Calculated properties

Q: What does GGA-PBEsol give for CsCo2P2 (I4/mmm)?
A: The elastic constant C33 is 87.42 GPa, the elastic constant C44 is 37.36 GPa, the Poisson's ratio (Hill average) is 0.204, the longitudinal speed of sound in a polycrystal is 4.749 km/s, the transverse speed of sound in a polycrystal is 2.896 km/s and the elastic Debye temperature is 357.4 K.

Q: What does r²SCAN+D3(BJ) give for Ga2Te2Se (Cm) (remark: doubtful: the cell and its end members may not have kept one structure)?
A: The energy of mixing from Ga2Se3 and Ga2Te3 in the C2/m structure is 23.60 meV/atom.